Simulation summary

[r²SCAN+rVV10] Ga1 Sb1, zirconium substituting for gallium: shortest Zr–Ga separation, defect charge +1 = 2.86 angstrom, off-centre displacement of the Zr atom at charge +1 = 2.45 angstrom, shortest Zr–Ga separation, defect charge 0 = 2.81 angstrom, off-centre displacement of the Zr atom at charge 0 = 2.45 angstrom